First-principles data

DFT-r2SCAN run on Mn2PbAl (P4/mmm) (remark: doubtful: the cells may differ in a second way, such as a distortion that only some of them made, so their differences needn't come from the stated change) finished: total magnetic moment per atom = 1.9 Bohr magnetons per atom
DFT (LDA) run on Ca7Bi3O2 (I4/mmm), biaxial ε∥ = +0.8%, (001) plane finished: DOS near EF (about ±0.4 eV) = 0.474 states/eV per atom